With HSE06, we obtain for the silver zirconium fluoride AgZrF6 [I4/m, #87] a computed band gap of 3.0 eV.
With HSE06, we obtain for magnesium metasilicate post-perovskite [Cmcm, #63] a computed band gap of 7.0 eV. Experimentally, MgSiO3 (enstatite, Pbca) has a band gap of 8.8 eV (300 K, normal-incidence specular reflectance).
With r2SCAN, we obtain for Co2Si-type distrontium germanide a computed band gap of 0.7 eV.
With r2SCAN+rVV10, we obtain for the lanthanum praseodymium telluride La6PrTe8 [Fm-3m, #225] (remark: 4f levels left out) a computed band gap of 0.0 eV.
With r2SCAN+rVV10, we obtain for NbBO4 [I41/amd] a computed band gap of 3.2 eV.
Calculations on PdTeIBr [P-1] with rev-vdW-DF2 yield a computed band gap of 0.0 eV.
With r2SCAN, we obtain for VBO4 [P2_1, #4] (no spin) a computed band gap of 3.3 eV.
With PBE0, we obtain for the barium gallium oxide Ba3Ga4O9 [P-1, #2] a computed band gap of 5.4 eV.